Simulation summary

At the CCSD(T)//ωB97X-D3(BJ) level, the gas-phase dissociative electron attachment e⁻ + ZrEtCl3 → ZrCl3⁻ + C2H5 (remark: not checked against measurements; a ground state's spin is unsure) shows a reaction threshold energy from thermochemistry at 0 K of 1.39 eV.

At the PBE0-D3(BJ)//ωB97X-D3(BJ) level, the gas-phase dissociative electron attachment e⁻ + AlMe(Me-amd) → AlMe + Me-amd⁻ (Me-amd: N,N'-dimethylacetamidinato) (remark: not checked against measurements) shows a reaction threshold energy from thermochemistry at 0 K of 1.86 eV.

At the r2SCAN-D4//ωB97X-D3(BJ) level, the gas-phase ion-pair formation e⁻ + In(allyl) → In⁺ + allyl⁻ + e⁻ (remark: not checked against measurements; a structure keeps a stray imaginary mode) shows a reaction threshold energy from thermochemistry at 0 K of 7.38 eV.

At the B2GP-PLYP-D3(BJ)//ωB97X-D3(BJ) level, the gas-phase electron-impact dissociative ionization In(O2CH) + e⁻ → In⁺ + O2CH + 2e⁻ (remark: not checked against measurements) shows a reaction threshold energy from thermochemistry at 0 K of 10.39 eV.

At the ωB97M-V//ωB97X-D3(BJ) level, the gas-phase dissociative ionization e⁻ + nacnac → CH3NC(CH3)CHCCH3 + NMe⁺ (rearranged) + 2 e⁻ (parent molecule: the neutral radical of the N,N'-dimethyl-2,4-pentanediiminato ligand) (remark: not checked against measurements) shows a reaction threshold energy from thermochemistry at 0 K of 11.71 eV.

At the r2SCAN-D4//ωB97X-D3(BJ) level, the gas-phase ion-pair formation e⁻ + AlH2(NHtBu) → AlH2⁻ + NHtBu⁺ (rearranged) + e⁻ (remark: not checked against measurements) shows a reaction threshold energy from thermochemistry at 0 K of 8.20 eV.

At the ωB97M-V//ωB97X-D3(BJ) level, the dipolar dissociation (DD) channel e⁻ + YOF → F⁻ + [YO]⁺ + e⁻ (gas phase) (remark: not checked against measurements) shows a reaction threshold energy from thermochemistry at 0 K of 8.65 eV.

According to B2GP-PLYP-D3(BJ)//ωB97X-D3(BJ), the gas-phase ion-pair formation e⁻ + Te(NMe2)(OH) → Te(OH)⁻ + NMe2⁺ + e⁻ (remark: not checked against measurements; a ground state's spin is unsure; the ion is taken intact, though it has a lower isomer) has a reaction threshold energy from thermochemistry at 0 K of 9.07 eV.